Q: What does DFT (r2SCAN) give for AlAuS2 (P2/c, #13)?
A: The ΔEf is -0.8 eV per atom.

Task: estimate the DFT (PBEsol) result for Be3Mg2STe4 (R3m, #160).
Answer: ΔEf -0.5 eV per atom

Q: What does hybrid DFT (HSE06) give for Mg2Hg2S3Se (Pmm2, #25)?
A: The ΔEf is -0.9 eV per atom.

Q: What does DFT (PBEsol) give for SnNa2Br4 (Cmmm, #65)?
A: The ΔEf is -1.3 eV per atom.

Task: estimate the DFT-LDA result for Pt2ZrSe6 (P-3m1, #164) (remark: doubtful: it includes the strain energy of another functional's geometry).
Answer: ΔEf -0.7 eV per atom

Q: What does DFT (r2SCAN) give for Cu3NiSc4 (P4/mmm, #123)?
A: The ΔEf is -0.3 eV per atom.

Task: estimate the hybrid DFT (HSE06) result for Cd3In2GaAs3S3 (Cm) (remark: doubtful: it includes the strain energy of another functional's geometry).
Answer: ΔEf -0.6 eV per atom

Task: estimate the OFR2 result for Ti2CS (R3m, #160).
Answer: ΔEf -1.4 eV per atom

Q: What does DFT (r2SCAN) give for Ta2LuLaO8 (C2, #5)?
A: The ΔEf is -3.5 eV per atom.

Task: estimate the BEEF-vdW result for GaAuV (P-62m, #189) (remark: not the ground state).
Answer: ΔEf 0.0 eV per atom

Q: What does vdW-DF-cx give for Ta2AgLiO6 (R3, #146)?
A: The ΔEf is -2.5 eV per atom.

Q: What does optPBE-vdW give for Zn3Au2Sr2Si3 (C2, #5)?
A: The ΔEf is -0.4 eV per atom.

Q: What does hybrid DFT (HSE06) give for Zr2CaTeO8 (Cmmm, #65)?
A: The ΔEf is -2.6 eV per atom.

Q: What does revTPSS give for Ag2InAlSe4 (I-4) (remark: doubtful: it includes the strain energy of another functional's geometry)?
A: The ΔEf is -0.4 eV per atom.

Q: What does DFT (r2SCAN) give for La2InAl (P4/mmm)?
A: The ΔEf is -0.5 eV per atom.

Q: What does r2SCAN+D4 give for K2MgCl2I2 (I4/mmm)?
A: The ΔEf is -2.0 eV per atom.

Task: estimate the DFT (PBEsol) result for PdRb2SSe (Imm2, #44).
Answer: ΔEf -0.9 eV per atom

Task: estimate the DFT (PBEsol) result for InAl3N2Sb2 (R3m).
Answer: ΔEf -0.1 eV per atom

Task: estimate the hybrid DFT (HSE06) result for SrYAl2Ga2 (Imm2).
Answer: ΔEf -0.4 eV per atom

Task: estimate the r2SCAN+D3(BJ) result for Ba2Zn3CdO6 (C2) (remark: doubtful: it includes the strain energy of another functional's geometry).
Answer: ΔEf -2.0 eV per atom

Q: What does DFT (PBEsol) give for ZnRhTi (P-3m1, #164)?
A: The ΔEf is -0.6 eV per atom.

Q: What does DFT (PBEsol) give for FeAl (Cmcm)?
A: The ΔEf is -0.1 eV per atom.
When FeAl (Pm-3m) is measured, the formation enthalpy is -51.04 kJ/mol (298 K).

Task: estimate the DFT (r2SCAN) result for CuAu3Hf2 (P4mm, #99).
Answer: ΔEf -0.5 eV per atom

Task: estimate the MS2 result for Au2RbCs3HCl (Pm, #6) (remark: doubtful: it includes the strain energy of another functional's geometry).
Answer: ΔEf -0.6 eV per atom